Simulation summary

amorphous Ta2O5 with 4.7 OH per nm², etch step *Ta + *OH + HF(g) → *Ta-F + H2O(g) (HF turning OH into H2O), at a site with one Ta that starts bonded to O at 1.88, O at 1.93, O at 1.98, O at 2.01, O at 2.02 and O at 2.14 Å, 1.27 nm² cell / r²SCAN+rVV10 (remark: one patch of a glass that a learned potential made; the surface is metastable, as it has a lower form) / d(Ta–F) of the new bond in the product: 1.93 angstrom